orthorhombic Au2SiSe3 (Cmc2_1) was studied in rVV10 (remark: doubtful: it relaxed to a cell whose proportions differ from the given one's by over 8%), where its electron effective mass m* equals 0.34 m_0. trigonal NaCaLaH6 (P3) was studied in DFT (r2SCAN) (remark: doubtful), where its electron effective mass m* equals 1.29 m_0. Within DFT (r2SCAN), ScAuSe2 (R3m) is found to have an electron effective mass m* of 0.44 m_0. Within DFT (PBEsol), tetragonal Li2HgI4 (P-42m) is found to have an electron effective mass m* of 0.24 m_0. CuHg2AlTe4 (Cm) was studied in HISS, where its electron effective mass m* equals 0.10 m_0. Within TM, trigonal K3ClI2 (P-3m1) is found to have an electron effective mass m* of 0.39 m_0. KAuS2 (P4/mbm) was studied in DFT (r2SCAN), where its electron effective mass m* equals 0.68 m_0. Within DFT (r2SCAN), rhombohedral LuRhF6 (R-3) (remark: doubtful) is found to have an electron effective mass m* of 1.92 m_0. rhombohedral SrAs2Sc2O7 (R32) was studied in DFT (PBEsol) (remark: doubtful), where its electron effective mass m* equals 5.68 m_0. rhombohedral Sc6GaN7 (R-3) was studied in DFT (r2SCAN), where its electron effective mass m* equals 0.32 m_0. Within hybrid DFT (HSE06), triclinic Cu2ZnGeTeSe3 (P1) is found to have an electron effective mass m* of 0.11 m_0. Within r²SCAN+rVV10, monoclinic AsSb3Se3Te3 (Pm) (remark: doubtful: the gap is so narrow that the bands may be inverted) is found to have an electron effective mass m* of 0.18 m_0.